First-principles data

When a C atom (in a molecule with no bond to the surface; bonded to 3 H and O; one of 3 alike) of intact adsorbed SiMe(OMe)3 on α-cristobalite SiO₂(101) slab with single (Q3) silanols at a coverage of 4.9 nm⁻² (coverage 0.61 per nm²) is calculated with PBEsol ΔSCF on r2SCAN+rVV10 geometries (remark: its lab check passed, but had no case like this), the C 1s core-level binding energy (CLBE, from the surface's pre-adsorption vacuum level, aligned to one measured peak) is 292.47 eV. When a C atom (bonded to 3 F and C; C-F 1.32 to 1.38 Å, C-C 1.56 Å) of intact adsorbed hexafluoroacetylacetone (enol) on hydroxylated (001) face of monoclinic-phase HfO₂ bearing 7.6 bridging OH groups per square nanometer (coverage 0.95 per nm²) is calculated with PBEsol ΔSCF on r2SCAN+rVV10 geometries (remark: its lab check passed, but had no case like this; at best metastable, as a reacted form is lower), the C 1s core-level binding energy (CLBE, from the surface's pre-adsorption vacuum level, aligned to one measured peak) is 297.57 eV.